Simulation summary

| compound | space group | method | remark | lowest Γ-point phonon frequency excluding acoustic modes (imaginary reported as negative) [1/cm] |
|---|---|---|---|---|
| TaMo2 | P4/mmm | EAM (force field) | - | 83.97 |
| Pd2Cu7 | P-31m | MACE-MPA-0 (machine-learned potential) | - | 85.96 |
| Fe₂Te | P3̄m1 | r2SCAN+rVV10 | doubtful | 61.16 |
| CSnTi₃ | P4/mbm | GGA-PBEsol | - | 81.50 |
| Mo₃V₈ | C2/m | PET-MAD-S 1.6 (machine-learned potential) | - | 161.7 |
| HgZn2S3 | P3m1 | GGA-PBEsol | - | 32.38 |
| Mg₄Sn₃Zn | P4/mmm | PET-OMAD-S (machine-learned potential) | - | 23.39 |
| Ca3PtGa3Sn2 | P-62m | GGA-PBEsol | - | 64.48 |
| Pd₁₂W | Im3̄ | GGA-PBEsol | - | 81.34 |
| B₂IrLaRu | I4̄m2 | PET-OMat-S (machine-learned potential) | - | 88.32 |
| Sc2SbS | R-3m | GGA-PBEsol | - | 166.1 |
| Cu₂GaPdSc₄ | R3̄m | PET-OMat-S (machine-learned potential) | - | 62.69 |
| Pt₃RuY₄ | P4/mmm | GGA-PBEsol | - | 43.75 |
| AuHfIn | Cmcm | PET-OMAD-S (machine-learned potential) | - | 44.48 |
| NbNi8 | I4/mmm | r²SCAN | doubtful | 164.6 |
| HfZrTi2N4 | P4mm | PET-MAD-S 1.6 (machine-learned potential) | - | 109.1 |
| Cd3Hg2Te5 | Imm2 | Stillinger-Weber (force field) | - | 37.83 |
| CaCuRuSi₂ | I4̄m2 | GGA-PBEsol | - | 160.5 |
| Au₂MgYZn₂ | P3̄m1 | GGA-PBEsol | - | 64.55 |
| Cd₄S₃Te | Cm | Stillinger-Weber (force field) | - | 74.36 |
| CaFeGe₂Ir | I4̄m2 | GGA-PBEsol | - | 109.6 |
| BiInMg | F4̄3m | PET-OMAD-S (machine-learned potential) | - | 60.35 |
| AlNb₃Ru₄ | P4/mmm | PET-MAD-S 1.6 (machine-learned potential) | - | 67.56 |
| Fe₂La₂NP₂ | C2/m | GGA-PBEsol | - | 104.2 |
| Co₃Fe₅Pd₂ | P4/mmm | GGA-PBEsol | - | 70.07 |
| Ni₃Si₄Ti₂ | Cmce | PET-OMat-S (machine-learned potential) | - | 71.06 |
| InAu7Ge2 | I4/mmm | r²SCAN | - | 20.88 |
| Ru2CuO6 | P42/mnm | MACE-MPA-0 (machine-learned potential) | - | 76.31 |
| Ga2V2O7 | C2/m | PET-OMat-S (machine-learned potential) | - | 62.20 |
| AgCu₉ | P4/m | EAM (force field) | - | 107.0 |
| Ti4RhAg | P4/mmm | SevenNet-0 (machine-learned potential) | - | 64.94 |
| Mg6S5Se | C2/m | GGA-PBEsol | - | 127.7 |